| compound | symmetry | case | theory | volume [A^3/atom] |
|---|---|---|---|---|
| rhombohedral Ir3Rh3Sn2 | R-3m | (2,2) superlattice | PET-OMAD-S (machine-learned potential) | 15 |